Calculated properties

Formula, Case, Theory, Isotropic part of the ¹⁷O hyperfine tensor [MHz], Uniaxial hyperfine constant b of the oxygen-17 nucleus (A∥ = a + 2b) [MHz], Voronoi spin population of the atom [electrons], Spin-up minus spin-down s occupation in the atom's PAW sphere [electrons], Integrated p spin density inside the atomic PAW sphere [electrons]
baddeleyite-type HfO2, "Ta incorporated on the Hf sublattice paired with Lu incorporated on the Hf sublattice, charge +1, spin 1/2, about C1 symmetry, nucleus: O with 3 Hf at 2.06 to 2.16 Å, 2.65 Å from the atom with the most spin", HSE06 hybrid DFT, -11.8, -12.0, 0.070, 0.002, 0.063